Calculated properties

1. MnO (Cmc2$_1$): DFT-PBEsol lattice constant a 3.305 Å, lattice constant b 5.301 Å, lattice constant c 5.464 Å, density 4.921 g/cm³, mean distance to the nearest neighbour 1.975 Å; vs experiment: MnO (rocksalt, Fm-3m): density 5.45 g/cm³
2. Ti3S2Te4 (P3m1): DFT (LDA) theoretical band gap 0.00 eV
3. SnCdCu$_2$TeS$_3$ (Cm): evGW0@r2SCAN theoretical band gap 0.30 eV
4. MgTe (F$\bar{4}$3m), +1% uniaxial strain parallel to [001]: DFT-r2SCAN energy relative to the unstrained cell 0.247 meV/atom, uniaxial stress, positive in tension 0.237 GPa